DFT results

Hf4TaSSe9 in P1, #1, neutral selenium vacancy (site 8 of 9), 30-atom cell, from the pure elements by optB88-vdW (remark: doubtful: it includes the strain energy of another functional's geometry) -> E_f 2.91 eV
Y4Rh3Pd in P4/mmm, #123, neutral palladium vacancy, 32-atom cell, from the pure elements by HSE06 (remark: doubtful: it includes the strain energy of another functional's geometry) -> E_f 1.96 eV
Sr2Au4ZnGe3 in P-4m2, #115, neutral interstitial carbon, 30-atom cell, from the pure elements by PBEsol -> E_f 3.21 eV
ordered MoSe1.5Te0.5 in Pm, #6, neutral selenium vacancy (site 1 of 3), 24-atom cell, from the pure elements by PET-MAD-S 1.6 (machine-learned potential) (remark: doubtful: it includes the strain energy of another functional's geometry) -> E_f 3.15 eV
NbMo2Pt in P42/mmc, #131, neutral niobium vacancy, 32-atom cell, from the pure elements by HSE06 (remark: doubtful: it includes the strain energy of another functional's geometry) -> E_f 2.38 eV
AsOF in P21, #4, neutral interstitial hydrogen, 36-atom cell, from the pure elements by MS-PBEl (remark: doubtful: it includes the strain energy of another functional's geometry) -> E_f 1.29 eV
V3Mo2 in R-3m, #166, neutral vanadium vacancy (next to 7 Mo and 7 V), 35-atom cell, Mo-rich by PET-MAD-S 1.6 (machine-learned potential) -> E_f 3.31 eV
In2Al2PSb3 in P-4m2, neutral Al-on-P antisite, 32-atom cell, from the pure elements by r²SCAN -> E_f 2.23 eV
FePtPdNi5 in P4/mmm, #123, neutral platinum vacancy, 32-atom cell, from the pure elements by SevenNet-l3i5 (machine-learned potential) -> E_f 1.03 eV
Sr4Pd5Zn3 in P-6m2, #187, neutral zinc vacancy (site 1 of 2), 36-atom cell, from the pure elements by r²SCAN -> E_f 1.02 eV
Pd4Cu3As in I4/mmm, neutral Pd-on-As antisite, 32-atom cell, from the pure elements by PET-OMat-S (machine-learned potential) -> E_f 0.38 eV
Cs2RuCl2Br4 in I4/mmm, neutral Cl vacancy, 36-atom cell, from the pure elements by LDA (remark: doubtful: it includes the strain energy of another functional's geometry) -> E_f 2.07 eV
GaAl6P7 in R3, #146, neutral interstitial copper, 28-atom cell, from the pure elements by PET-OMat-S (machine-learned potential) -> E_f 1.31 eV
Mn2CoSi in I4/mmm, neutral Co-on-Si antisite, 32-atom cell, from the pure elements by r²SCAN (remark: doubtful: the cell may not be fully relaxed) -> E_f 1.32 eV
Mg3Au12In in P4/mmm, #123, neutral interstitial gold, 32-atom cell, from the pure elements by SG4 (remark: doubtful: it includes the strain energy of another functional's geometry) -> E_f 2.24 eV
Si8C7Ge in F-43m, #216, neutral silicon-on-carbon antisite defect (site 1 of 2), 64-atom cell, from the pure elements by r²SCAN -> E_f 2.48 eV